With mBEEF, we obtain for a Pb(In) center (site 1 of 2) in In₂Al₅As₇ in R3m (on 1 of 6 sublattice sites) (remark: doubtful: it includes the strain energy of another functional's geometry) a substitutional energy of 1.58 eV.
Calculations on a Co(Ir) center in Ta₄Ir in I4/m (on 1 of 5 sublattice sites) with PBEsol yield a substitutional energy of 1.37 eV.
Calculations on Fe substituting for V (4-fold site) in V3C2 in Cmcm (1 in 18) with PET-OMat-S (machine-learned potential) yield a substitutional energy of 1.22 eV.
Calculations on a Pb(Zn) center in zinc-blende ZnS (on 1 of 16 sublattice sites) with LDA (remark: doubtful: it includes the strain energy of another functional's geometry) yield a substitutional energy of 1.91 eV.
Calculations on an I(Te) center in SbGaS₂Te in Cc (on 1 of 6 sublattice sites) with HSE06 (remark: doubtful: it includes the strain energy of another functional's geometry) yield a substitutional energy of 0.10 eV.
Calculations on a P(Se) center (site 2 of 6) in ordered In₁.₅Al₀.₅Se₃ in Cm (on 1 of 18 sublattice sites) with r2SCAN+D3(BJ) yield a substitutional energy of 2.30 eV.
With r2SCAN, we obtain for S substituting for O (site 2 of 2) in KSrNb2O6 in Cmmm (1 in 18) a substitutional energy of 4.26 eV.
With PBEsol, we obtain for a Bi(Ti) center in A15 Ti₃Ir (on 1 of 24 sublattice sites) a substitutional energy of 0.94 eV.
Calculations on a Ge(Al) center in LiHfPtAl in F-43m (on 1 of 8 sublattice sites) with optB88-vdW (remark: doubtful: it includes the strain energy of another functional's geometry) yield a substitutional energy of 1.45 eV.
With SevenNet-l3i5 (machine-learned potential), we obtain for a Ga(As) center (site 1 of 3) in La₂RhCo₃As₄ in C222 (on 1 of 12 sublattice sites) a substitutional energy of 0.60 eV.
Calculations on a Ni(Ir) center in IrCoPt in I4mm (on 1 of 18 sublattice sites) with r2SCAN+rVV10 (remark: doubtful: it includes the strain energy of another functional's geometry) yield a substitutional energy of -0.18 eV.
With LDA, we obtain for a Ga(Cd) center (site 1 of 4) in Cd₆S₅Se in R3 (on 1 of 12 sublattice sites) (remark: doubtful: it includes the strain energy of another functional's geometry) a substitutional energy of 0.85 eV.
Calculations on a Se(Ru) center in RuAl₂ in Fddd (on 1 of 8 sublattice sites) with HSE06 (remark: doubtful: it includes the strain energy of another functional's geometry) yield a substitutional energy of 5.50 eV.
Calculations on a Ga(Ge) center (site 2 of 4) in Sn₃Ge₄ in R-3m (on 1 of 24 sublattice sites) with r2SCAN yield a substitutional energy of 0.12 eV.
Calculations on W substituting for Ti in TiMo2Si2C5 in R3m (1 in 4) with r2SCAN yield a substitutional energy of 1.24 eV.
With r2SCAN+rVV10, we obtain for Ni substituting for Hf in cubic Hf3N4 in I-43d (1 in 12) a substitutional energy of 7.37 eV.
Calculations on an Ag(Mg) center in Mg₄Pd₃In in P4/mmm (on 1 of 16 sublattice sites) with PBEsol yield a substitutional energy of 0.59 eV.
With r2SCAN, we obtain for a Si(Bi) center in BaBi₃ in Pm-3m (on 1 of 24 sublattice sites) (remark: doubtful: the cell's symmetry or starting geometry may have kept it from a lower structure) a substitutional energy of 1.60 eV.
Calculations on an Y(La) center (13-fold site) in Mg₄La₂RhAg in Amm2 (on 1 of 8 sublattice sites) with BLYP (remark: doubtful: it includes the strain energy of another functional's geometry) yield a substitutional energy of 0.07 eV.
With optB88-vdW, we obtain for As substituting for S in AgAuS in P21/m (1 in 12) (remark: doubtful: it includes the strain energy of another functional's geometry) a substitutional energy of 1.26 eV.
Calculations on Al substituting for Pb in pyrite-type PbO2 in Pa-3 (1 in 16) with PBEsol yield a substitutional energy of -3.31 eV.
With PBEsol, we obtain for a Br(Ge) center (site 1 of 2) in germanium in P4₃2₁2 (on 1 of 48 sublattice sites) a substitutional energy of 0.92 eV.
Calculations on As substituting for P (next to 2 Al, 1 Ga and 1 P) in GaAlP2 in C2/m (1 in 16) with rev-vdW-DF2 (remark: doubtful: it includes the strain energy of another functional's geometry) yield a substitutional energy of 0.33 eV.
With r2SCAN, we obtain for an Ag(Pd) center (site 4 of 4) in Y₃Pd₈Au in Cm (on 1 of 24 sublattice sites) (remark: doubtful: the cells may differ in a second way, such as a distortion that only some of them made, so their differences needn't come from the stated change) a substitutional energy of 0.64 eV.
With r2SCAN, we obtain for Ga substituting for Cd (site 1 of 6) in Cd6ZnS2Se5 in R3m (1 in 24) (remark: doubtful) a substitutional energy of 0.96 eV.
With HSE06, we obtain for an Au(Ru) center (next to 6 Ru and 8 Zr) in Zr₂Ru₃In in P4/mmm (on 1 of 12 sublattice sites) (remark: doubtful) a substitutional energy of 0.76 eV.
Calculations on a Ti(Sc) center (5-fold site) in Sc₃AlO₆ in C2/m (on 1 of 12 sublattice sites) with r2SCAN+D3(BJ)-ATM (remark: doubtful: it includes the strain energy of another functional's geometry) yield a substitutional energy of 2.04 eV.
With BEEF-vdW, we obtain for a Ge(Ga) center in LaRhPdGa₂ in I-4m2 (on 1 of 10 sublattice sites) (remark: doubtful: it includes the strain energy of another functional's geometry) a substitutional energy of -0.09 eV.
With BEEF-vdW, we obtain for Al substituting for Pb in PbSnS2 in P21/c (1 in 8) a substitutional energy of 0.13 eV.
With r2SCAN+rVV10, we obtain for a Sn(Ga) center (14-fold site) in Rh₂NiGa₃ in P4/mmm (on 1 of 12 sublattice sites) a substitutional energy of 1.06 eV.
With SevenNet-0 (machine-learned potential), we obtain for a S(O) center (5-fold site) in Sr₂MgTeO₆ in C2/m (on 1 of 24 sublattice sites) a substitutional energy of 3.59 eV.
With HSE06, we obtain for a Bi(Ti) center (site 5 of 6) in Magnéli phase Ti₆O₁₁ (on 1 of 12 sublattice sites) (remark: doubtful: it includes the strain energy of another functional's geometry) a substitutional energy of 5.92 eV.